DFT results

HSE06 run on PtSnSe(100) surface (Pca21, No. 29), SnSe-terminated, with 2 Pt beneath, from the bulk band edges finished: VBM depth below vacuum = 5.27 eV
r²SCAN run on Pt3In0.25Zn0.75 (Pm-3m, No. 221), disordered solid solution finished: mean separation between nearest-neighbor platinum and indium atoms = 2.81 Å, mean separation between nearest-neighbor platinum and zinc atoms = 2.76 Å
HSE06 run on zinc diarsenide (ZnAs2) (P43212, No. 96), selenium at the arsenic position (SeAs), 8b (0.0, 0.98, 0.87) finished: donor level (0/1+) above Ev = 1.37 eV, donor level (0/1+) below Ec = 0.36 eV, acceptor level (1−/0) above Ev = 1.37 eV, acceptor level (1−/0) below Ec = 0.36 eV
HSE06 run on BaAl4S7 (Pmn21, No. 31), sulfur on the aluminum site (SAl), 4b (0.25, 0.18, 0.42) (remark: further charges may be stable) finished: transition level (1+/3+) above Ev = 0.61 eV, transition level (1+/3+) below Ec = 3.54 eV, donor level (0/1+) above Ev = 1.07 eV, donor level (0/1+) below Ec = 3.08 eV, acceptor level (1−/0) above Ev = 1.30 eV, acceptor level (1−/0) below Ec = 2.85 eV
r²SCAN run on CaSn(BO3)2 (R-3, No. 148), paired Ca-on-Sn and Sn-on-Ca antisites, charge: 0 finished: swap energy ΔE_swap for two nearby atoms = 2.81 eV
r2SCAN+rVV10 with HSE06 band edges run on MgHg2Se3 (Imm2, No. 44), missing selenium atom (VSe), crystallographic site 4d, (x, y, z) = (0, 0.16, 0.25) (remark: further charges may be stable) finished: transition level (0/2+) above Ev = 0.72 eV, transition level (0/2+) below Ec = 0.25 eV
r²SCAN run on h-ZrRuP (P-62m), (10-10) surface, ending in Zr over P finished: Zr surface-atom displacement along the outward normal, referenced to the slab center = -0.18 Å
r2SCAN+rVV10 with HSE06 band edges run on HgCdS2 (Pna21), interstitial H, in the growth that favours it most finished: energy of defect formation with the Fermi level at the gap centre = 0.70 eV
r2SCAN with HSE06 band edges run on SrSi7N10 (Pc), interstitial N finished: transition level (3−/1−) above Ev = 3.58 eV, transition level (3−/1−) below Ec = 1.74 eV
r²SCAN run on FeSe2 (Pa-3), (100) surface, ending in Se over Fe finished: offset of occupied surface levels above the VB edge = 0.10 eV, mean of the two principal surface stresses (tension positive) = 0.3 N/m
r²SCAN run on BT2 (BaTi2O5) (Pnma, No. 62), (010) surface, BaTi2O5-terminated, with BaTi2O5 beneath finished: Ba surface-atom displacement along the outward normal, referenced to the slab center = -0.01 Å, Ti surface-atom displacement along the outward normal, referenced to the slab center = -0.16 Å
r²SCAN run on Cr2AlC (R3m), (0001) surface, ending in Cr over C and, on the other side, ending in Al over Cr finished: mean surface energy γ = 2.36 J/m², mean tensile surface stress averaged over in-plane directions = 0.5 N/m